ScTlF6 (R-3); ωB97X; calculated energy gap 11.38 eV
YRuPO (P4/nmm), -1% biaxial strain in the (001) plane; HSE06; calculated energy gap 0.00 eV
triclinic BaBiS$_3$ (#2); r2SCAN; calculated energy gap 0.00 eV
Y2SnTe4 (P-1), P-1 order; HSE06; calculated energy gap 1.18 eV
orthorhombic Mo$_2$Co$_3$Al (#65), 4 GPa; PBEsol; calculated energy gap 0.00 eV
fluorite-type SiO$_2$ (#225); HSE12; calculated energy gap 4.07 eV; vs observed: SiO2 (phase not stated): band gap 9.0 eV (indirect)
hexagonal Fe$_3$Sn$_2$Ge (#191), 120° spin configuration; PBEsol; calculated energy gap 0.00 eV
monoclinic C$_2$Cl$_3$N (#14), 1.5 GPa; HSE06+D3(BJ); calculated energy gap 5.76 eV
trigonal Sn$_6$Ge$_5$Si$_5$ (#156); PBEsol; calculated energy gap 0.00 eV
rhombohedral SiGe$_4$ (#166), 1.5 GPa; HSE06; calculated energy gap 0.98 eV; vs observed: Ge0.8Si0.2 (alloy, Fd-3m) at ambient pressure: band gap 0.86 eV (single crystal)
Ag6Cu (C2/m); r2SCAN; calculated energy gap 0.00 eV
MnC18N5H16O4 (P-1, triclinic), +1.5% uniaxial deformation along [001]; rVV10 (remark: doubtful: the cell isn't fully relaxed); calculated energy gap 0.54 eV